Q: What does DFT-PBEsol give for GaAlCo6 [P4/mmm, no. 123] (+0.75% (110) biaxial strain)?
A: The lattice constant a is 3.617 Å, the lattice constant c is 6.739 Å, the density is 8.485 g/cm³, the mean distance to the nearest neighbour is 2.471 Å, the shortest distance from Ga to its first shell of neighbours is 2.471 Å and the longest distance from Ga to its first shell of neighbours is 2.577 Å.